Computed values

hexagonal PtNi5 (P-6m2), +1.5% biaxial (0001) strain at constant perpendicular cell length
functional: MEAM (force field)
lowest Γ-point phonon frequency excluding acoustic modes (imaginary reported as negative): 57.71 cm-1

RhNi2Zn3 (P4/mmm)
functional: MACE-MPA-0 (machine-learned potential)
lowest Γ-point phonon frequency excluding acoustic modes (imaginary reported as negative): 106.4 cm-1

cinnabar-type HgSe, (11-20)-plane biaxial strain: +3%
functional: LDA
lowest Γ-point phonon frequency excluding acoustic modes (imaginary reported as negative): 22.64 cm-1

Ag3SF (R3)
functional: PBEsol
lowest Γ-point phonon frequency excluding acoustic modes (imaginary reported as negative): 54.83 cm-1

Li2Tl2STe3 (C2), +1% biaxial strain in the (001) plane
functional: PBEsol
lowest Γ-point phonon frequency excluding acoustic modes (imaginary reported as negative): 36.58 cm-1

Ba2PtAgN (P4/mmm)
functional: SevenNet-0 (machine-learned potential)
lowest Γ-point phonon frequency excluding acoustic modes (imaginary reported as negative): 44.18 cm-1

Pt2Ge (P63/mmc)
functional: HSE06
lowest Γ-point phonon frequency excluding acoustic modes (imaginary reported as negative): -118.1 cm-1

rhombohedral BaTiO3
functional: LDA
lowest Γ-point phonon frequency excluding acoustic modes (imaginary reported as negative): 159.8 cm-1

2H-CrS2 (P6_3/mmc), under +3.6% shear between [11-20] and [0001]
functional: r2SCAN+D3(BJ)
lowest Γ-point phonon frequency excluding acoustic modes (imaginary reported as negative): 21.70 cm-1

monoclinic HfPtS2Se2 (C2/m)
functional: r2SCAN+rVV10
remark: doubtful
lowest Γ-point phonon frequency excluding acoustic modes (imaginary reported as negative): -76.89 cm-1

CdHgZn4S6 (P3m1)
functional: PET-OMat-S (machine-learned potential)
lowest Γ-point phonon frequency excluding acoustic modes (imaginary reported as negative): 25.58 cm-1

trigonal Mg3Cd3Se5Te (P3m1)
functional: r2SCAN
lowest Γ-point phonon frequency excluding acoustic modes (imaginary reported as negative): 22.26 cm-1

trigonal VZrPtS6 (P3m1)
functional: rVV10
lowest Γ-point phonon frequency excluding acoustic modes (imaginary reported as negative): -127.1 cm-1

orthorhombic ordered NbAs0.5P0.5 (Pmc2_1)
functional: PBEsol
lowest Γ-point phonon frequency excluding acoustic modes (imaginary reported as negative): 120.4 cm-1

TaIrRhZn (I-4m2), +0.75% uniaxial strain along [001]
functional: r2SCAN
lowest Γ-point phonon frequency excluding acoustic modes (imaginary reported as negative): 132.3 cm-1

rhombohedral WSSe (R3m)
functional: rev-vdW-DF2
lowest Γ-point phonon frequency excluding acoustic modes (imaginary reported as negative): 199.6 cm-1

trigonal Ti3V3C2N4 (P3m1)
functional: PBEsol
lowest Γ-point phonon frequency excluding acoustic modes (imaginary reported as negative): 120.1 cm-1

tetragonal Ge4SSe2Te (P4mm)
functional: r2SCAN
lowest Γ-point phonon frequency excluding acoustic modes (imaginary reported as negative): -132.2 cm-1

trigonal In3Al3P2Sb4 (P3m1), external pressure of 3 GPa
functional: PET-OMAD-S (machine-learned potential)
lowest Γ-point phonon frequency excluding acoustic modes (imaginary reported as negative): 25.16 cm-1

monoclinic K2Cd2SnTe4 (C2/m)
functional: PET-MAD-S 1.6 (machine-learned potential)
lowest Γ-point phonon frequency excluding acoustic modes (imaginary reported as negative): 30.92 cm-1

VFe4AlSi2 (R-3m)
functional: PBEsol
lowest Γ-point phonon frequency excluding acoustic modes (imaginary reported as negative): 196.0 cm-1

rhombohedral PdIn2 (R-3m)
functional: PBEsol
lowest Γ-point phonon frequency excluding acoustic modes (imaginary reported as negative): 66.35 cm-1

rhombohedral In2O3 (R3m)
functional: r2SCAN
lowest Γ-point phonon frequency excluding acoustic modes (imaginary reported as negative): 93.85 cm-1
lattice contribution to the thermal conductivity normal to the c axis at 300 K: 6.584 W/(m K)
expt.: In2O3 (cubic, Ia-3): thermal conductivity = 13.09 W/(m K) (single crystal, 298 K)

Rh2ZnAl (Fm-3m), +1% uniaxial strain along [001]
functional: MACE-MPA-0 (machine-learned potential)
lowest Γ-point phonon frequency excluding acoustic modes (imaginary reported as negative): 179.8 cm-1